DFT results

crystal & system & method & remark & mean ICOHP per F–Si bond, added F with 1 Si neighbours [eV] & mean ICOBI per F–Si bond, added F with 1 Si neighbors \\
\hline
a rearranged form of bare β-Si3N4(0001), after adsorbing 2.7 HF per nm² & 1.50 nm² cell & r2SCAN+rVV10 & a rebuilt layer, which a real surface needn't reach; from a provisional projection & -8.82 & 0.66 \\